When FeIrRuTa (Pmmm, no. 47) is calculated with r²SCAN, the bulk modulus B_0 is 254 GPa.